compound & symmetry & theory & result \\
\hline
cubic gold indium sulfide (AuIn5S8) & F-43m, #216 & r²SCAN & atomic volume 23 Å3/atom \\
monoclinic platinum aluminum silicide (Pt3AlSi5) & C2/c, #15 & r²SCAN & lightness in the CIE L*a*b* color space 66; a* 8; CIELAB b* 2; chroma (C*ab) 9 \\
cubic potassium lithium iridium fluoride (K2LiIrF6) & Fm-3m, #225 & r²SCAN & bulk elastic modulus 56 GPa \\
triclinic C10H6N4O5Zn & P-1, #2 & r2SCAN+rVV10 & nearest-neighbour Zn–O distance 1.92 angstrom \\
rhombohedral magnesium iron tin oxide (MgFe2SnO6) & R3, #146 & HSE & magnitude of the largest Fe magnetic moment within atomic spheres 3.98 Bohr magnetons \\
hexagonal Ba3MgGa3 intermetallic & P6_3/mmc, #194 & r²SCAN & DOS(EF) 0.44 per eV per atom \\
rhombohedral lanthanum zinc cobalt oxide (La2ZnCoO6) & R-3, #148 & r2SCAN+U shifted to the HSE06 gap & static index of refraction (electronic only) 2.55; high-frequency dielectric constant ε∞ 6.52; real refractive index (589 nm) 2.85; optical birefringence (λ → ∞) 0.039; optical anisotropy Δn (589 nm) 0.056; photon energy at which the direct absorption coefficient reaches 1 μm⁻¹ 2.51 eV \\
orthorhombic iridium palladium silicide (IrPdSi2) & Pmc2_1, #26 & r²SCAN & λ at the reflectance dip 540 nm; reflectivity at the dip 41 % \\
tetragonal ScAu3 intermetallic & I4/mmm, #139 & r²SCAN & number of electrons in occupied 3d states per Sc atom 1.9; mean energy of the filled scandium 3d states measured from the Fermi level -2.87 eV; number of electrons in occupied 5d states per Au atom 9.7; mean energy of the filled gold 5d states measured from the Fermi level -4.84 eV \\
AgCuSe & C2/m & r²SCAN & reflectance at 450 nm 35 %; reflectance at 550 nm 31 %; reflectance at 633 nm 34 %; reflectance at 650 nm 36 % \\
LaIr2B2N & I4/mmm & r²SCAN & reflectance at 450 nm 46 %; reflectance at 550 nm 42 %; reflectance at 633 nm 43 %; reflectance at 650 nm 43 % \\
monoclinic rubidium nickel neptunium selenide (RbNiNpSe3) & P2_1/m, #11 & r2SCAN+rVV10 & largest sphere-integrated spin magnetic moment 3.41 Bohr magnetons \\
orthorhombic C5H7ClN2NiO4 & Pna2_1, #33 & r2SCAN+rVV10 & number of electrons in occupied 2p states per N atom 3.2; centre of gravity of the occupied N 2p states with respect to the top of the valence band -5.40 eV; number of electrons in occupied 1s states per H atom 0.5; centre of gravity of the occupied H 1s states with respect to the top of the valence band -7.10 eV; number of electrons in occupied 3p states per Cl atom 5.6; centre of gravity of the occupied Cl 3p states with respect to the top of the valence band -1.96 eV \\
La2ZrPt4Ge3 & P-4m2 & r²SCAN & nearest-neighbour Pt–Ge distance 2.46 angstrom; nearest-neighbour Zr–Pt distance 2.66 angstrom; nearest-neighbour La–Ge distance 3.30 angstrom \\
Ba(OH)I & Pnma & r2SCAN+rVV10 & modulus of rigidity (G) 12.0 GPa; modulus of elasticity in tension 31.0 GPa; Poisson ratio (ν) 0.29; density ρ 4.75 g/cm^3; hydrostatic bulk modulus 24.4 GPa; universal anisotropy 0.34 \\
orthorhombic Ta3WIr4 intermetallic & Pmmm, #47 & r²SCAN & lightness in the CIE L*a*b* color space 76; a* -1; CIELAB b* -7; chroma (C*ab) 7 \\
trigonal indium gallium uranium bromide (InGaUBr6) & P-31c, #163 & r2SCAN+U & U-projected spin moment magnitude from a calculation with spin-orbit coupling 1.86 Bohr magnetons; total spin mag. moment incl. SO coupling 1.90 μB per formula unit \\
monoclinic lanthanum cobalt germanide (La3Co2Ge4) & C2/m, #12 & r²SCAN & product of resistivity and electron mean free path along the least favourable axis 51.6 ×10⁻¹⁶ Ω m² \\
cubic Ca4 N12 P6 S1 & I-43m, #217 & HSE & computed E_gap 5.5 eV \\
RbHgF & P4/nmm & r2SCAN+rVV10 & energy separation between the two highest valence bands 1.98 eV \\
tetragonal gold zinc antimonide (Au3ZnSb2) & I4/mmm, #139 & r²SCAN & formation energy per atom 0.0 eV per atom \\
cubic radium magnesium ruthenium oxide (Ra2MgRuO6) & Fm-3m, #225 & r²SCAN & lightness in the CIE L*a*b* color space 60; a* 1; CIELAB b* 1; chroma (C*ab) 2 \\
monoclinic Cd1 Na2 S2 Se2 Sn1 & C2, #5 & r2SCAN+rVV10 shifted to the HSE06 gap & computed onset energy in excess of the band gap Eg 0.15 eV; photon energy at which the direct absorption coefficient reaches 10 μm⁻¹ 3.12 eV; α_dir(589 nm) 0.00 per μm; ideal solar cell efficiency η (thickness L = 0.5 μm, direct absorption) 11.0 % \\
Ni4AuZn5 & P4/mmm & r²SCAN & lightness in the CIE L*a*b* color space 79; a* 1; CIELAB b* 16; chroma (C*ab) 16 \\